Computed values

compound & symmetry & system & functional & result \\
\hline
ZnPbSSe & P6$_3$mc & - & r2SCAN meta-GGA & formation energy -0.6 eV/atom \\
ZrYB$_4$ & P6/mmm & superlattice with 2/2 periodicity & r2SCAN meta-GGA & formation energy -0.9 eV/atom \\
Ca$_4$Sr$_2$Te$_5$Se & C2/m & - & GW (G0W0@PBE) & calculated band gap 2.8 eV \\
Ca3NAs & P63/mmc & - & r2SCAN meta-GGA & calculated smallest direct gap 0.992 eV \\